DFT results

At the r2SCAN+rVV10 level, LiAcSb2 in P4/nmm shows a ΔE_f of -1.05 eV/atom. At the r²SCAN level, BiMgNa in P6₃mc shows a ΔE_f of -0.50 eV/atom.